Computed values

Task: estimate the the study of adsorption in HSE06 (starting from r2SCAN+rVV10's structures) result for the (110) face of Bi₂Ba₄O (I4mm) (remark: at this coverage).
Answer: H adsorption energy (HSE06) 0.45 eV

Q: What does the study of adsorption in HSE06 (starting from r2SCAN's structures) give for the (111) face of GaSc₃O₆ (Ia3̄)?
A: The H adsorption energy (HSE06) is 0.75 eV.

Q: What does the study of adsorption in HSE06 (starting from r2SCAN's structures) give for the (311̄) face of Cr₂Nb₂C₃ (C2/m)?
A: The H adsorption energy (HSE06) is -0.96 eV, the N adsorption energy (HSE06) is -1.07 eV and the HSE06 adsorption energy difference ΔE_H* − ΔE_N* is 0.115 eV.

Q: What does the study of adsorption in HSE06 (starting from r2SCAN's structures) give for the (103) face of Ni₂TmSi₂ (I4/mmm)?
A: The H adsorption energy (HSE06) is -0.492 eV, the CO adsorption energy (HSE06) is -1.29 eV and the HSE06 adsorption energy of H relative to that of CO is 0.80 eV.

Task: estimate the the study of adsorption in HSE06 (starting from r2SCAN's structures) result for the (001) face of Zr₂SiAs₃ (P4̄m2).
Answer: H adsorption energy (HSE06) -0.49 eV

Task: estimate the the study of adsorption in HSE06 (starting from r2SCAN's structures) result for the (101) face of Al₃NiY (Pnma).
Answer: H adsorption energy (HSE06) -0.727 eV, CO adsorption energy (HSE06) -2.21 eV and HSE06 adsorption energy of H relative to that of CO 1.48 eV

Task: estimate the the study of adsorption in HSE06 (starting from r2SCAN's structures) result for the (021) face of NiCu₂O₃ (Pmmn) (slab: large).
Answer: H adsorption energy (HSE06) -1.114 eV

Task: estimate the the study of adsorption in HSE06 (starting from r2SCAN's structures) result for the (20-1) surface of Sr2Bi2O2S3 (C2/m).
Answer: H adsorption energy (HSE06) 1.01 eV

Task: estimate the the study of adsorption in HSE06 (starting from r2SCAN's structures) result for the (101̄0) face of Hf₃InN₂ (P6₃/mmc).
Answer: H adsorption energy (HSE06) -0.75 eV, N adsorption energy (HSE06) -1.51 eV and HSE06 adsorption energy difference ΔE_H* − ΔE_N* 0.76 eV

Task: estimate the the study of adsorption in HSE06 (starting from r2SCAN's structures) result for the (011̄2) face of Ti₂HfC₃ (P3̄m1).
Answer: H adsorption energy (HSE06) -0.81 eV, N adsorption energy (HSE06) -0.16 eV and HSE06 adsorption energy difference ΔE_H* − ΔE_N* -0.65 eV

Q: What does the study of adsorption in HSE06 (starting from r2SCAN's structures) give for the (130) face of GaTa₃N (Cmcm)?
A: The H adsorption energy (HSE06) is -0.89 eV, the OH adsorption energy (HSE06) is -1.119 eV and the HSE06 adsorption energy of H relative to that of OH is 0.23 eV.

Q: What does the study of adsorption in HSE06 (starting from r2SCAN's structures) give for the (101̄) face of ZrHf₅N₆ (C2/m)?
A: The H adsorption energy (HSE06) is -0.71 eV.

Q: What does the study of adsorption in HSE06 (starting from r2SCAN's structures) give for the (100) face of Sr₄Sb₂Te (I4̄2d) (remark: at this coverage)?
A: The H adsorption energy (HSE06) is 0.86 eV.

Q: What does the study of adsorption in HSE06 (starting from r2SCAN's structures) give for the (312̄) face of Nb₄TiC₄ (C2/m)?
A: The H adsorption energy (HSE06) is -0.874 eV.

Q: What does the study of adsorption in HSE06 (starting from r2SCAN's structures) give for the (0001) surface of Sn2Te3 (R-3m)?
A: The H adsorption energy (HSE06) is 0.67 eV.

Task: estimate the the study of adsorption in HSE06 (starting from r2SCAN's structures) result for the (100) face of NbTi₅C₃ (C2/m).
Answer: H adsorption energy (HSE06) -1.55 eV, N adsorption energy (HSE06) -2.68 eV and HSE06 adsorption energy difference ΔE_H* − ΔE_N* 1.129 eV

Q: What does the study of adsorption in HSE06 (starting from r2SCAN's structures) give for the (100) surface of Ag5Au4Zn2 (P2/m)?
A: The H adsorption energy (HSE06) is 0.27 eV, the Cl adsorption energy (HSE06) is -1.09 eV and the HSE06 adsorption energy difference ΔE_H* − ΔE_Cl* is 1.36 eV.

Q: What does the study of adsorption in HSE06 (starting from r2SCAN's structures) give for the (001) face of ThCr2Si2-type Rh₂BaAs₂?
A: The H adsorption energy (HSE06) is 0.53 eV, the CO adsorption energy (HSE06) is -0.389 eV and the HSE06 adsorption energy of H relative to that of CO is 0.92 eV.

Q: What does the study of adsorption in HSE06 (starting from r2SCAN's structures) give for the (110) face of Au₃CsSi₂ (Pmmn)?
A: The H adsorption energy (HSE06) is -0.381 eV.

Q: What does the study of adsorption in HSE06 (starting from r2SCAN's structures) give for the (010) face of MgCu₂SiS₄ (Pmn2₁)?
A: The H adsorption energy (HSE06) is 1.54 eV.

Task: estimate the the study of adsorption in HSE06 (starting from r2SCAN's structures) result for the (110) face of Zn₂BaO₃ (Cmc2₁).
Answer: H adsorption energy (HSE06) 0.293 eV

Task: estimate the the study of adsorption in HSE06 (starting from r2SCAN's structures) result for the (110) face of 3C-SiC (F4̄3m) (remark: at this coverage).
Answer: H adsorption energy (HSE06) -1.07 eV

Q: What does the study of adsorption in HSE06 (starting from r2SCAN's structures) give for the (011) face of MnNa₄O₄ (P1̄)?
A: The H adsorption energy (HSE06) is -0.97 eV.

Q: What does the study of adsorption in HSE06 (starting from r2SCAN's structures) give for the (130) face of GaHf₄C₂ (Cmcm)?
A: The H adsorption energy (HSE06) is -1.44 eV, the Cl adsorption energy (HSE06) is -2.81 eV and the HSE06 adsorption energy difference ΔE_H* − ΔE_Cl* is 1.37 eV.

Task: estimate the the study of adsorption in HSE06 (starting from r2SCAN's structures) result for the (100) surface of antiperovskite Pr3InN (Pm-3m).
Answer: H adsorption energy (HSE06) -0.82 eV, N adsorption energy (HSE06) -1.54 eV and HSE06 adsorption energy difference ΔE_H* − ΔE_N* 0.72 eV

Q: What does the study of adsorption in HSE06 (starting from r2SCAN's structures) give for the (112̄1) face of RuZrSi (P6̄2m)?
A: The H adsorption energy (HSE06) is -1.316 eV.

Q: What does the study of adsorption in HSE06 (starting from r2SCAN's structures) give for the (0001) face of MnN (R3m)?
A: The H adsorption energy (HSE06) is -1.55 eV.

Task: estimate the the study of adsorption in HSE06 (starting from r2SCAN's structures) result for the (112̄0) face of ZnO (slab: large) (remark: at this coverage).
Answer: H adsorption energy (HSE06) 0.566 eV

Q: What does the study of adsorption in HSE06 (starting from r2SCAN's structures) give for the (211) face of tetragonal Cr₂B?
A: The H adsorption energy (HSE06) is -1.19 eV, the N adsorption energy (HSE06) is -2.15 eV and the HSE06 adsorption energy difference ΔE_H* − ΔE_N* is 0.96 eV.

Q: What does the study of adsorption in HSE06 (starting from r2SCAN's structures) give for the (0001) face of GaSiTe (R3̄m)?
A: The H adsorption energy (HSE06) is 1.93 eV.

Task: estimate the the study of adsorption in HSE06 (starting from r2SCAN's structures) result for the (112) face of Al₂Rh₂La (P4/nmm).
Answer: H adsorption energy (HSE06) -0.94 eV, S adsorption energy (HSE06) -2.157 eV and HSE06 adsorption energy difference ΔE_H* − ΔE_S* 1.22 eV

Task: estimate the the study of adsorption in HSE06 (starting from r2SCAN's structures) result for the (112) face of RhLaAs (I4₁md).
Answer: H adsorption energy (HSE06) -0.62 eV, CO adsorption energy (HSE06) -1.704 eV and HSE06 adsorption energy of H relative to that of CO 1.08 eV